Computed values

lutetium bismuth scandium oxide (LuBiSc2O6) [P4/mmm] | MACE-MPA-0 (machine-learned potential) | formation energy per atom: -2.63 eV per atom
tin carbide (SnC3) [P-4m2] | DFT-PBE | formation energy per atom: 1.45 eV per atom
GeInSb3Te7 [P3m1] | DFT-PBE (remark: doubtful: it includes the strain energy of another functional's geometry) | formation energy per atom: -0.14 eV per atom
molybdenum cobalt nickel silicide (Mo2CoNiSi2) [R-3m] | DFT (r2SCAN) (remark: doubtful: it includes the strain energy of another functional's geometry) | formation energy per atom: 0.13 eV per atom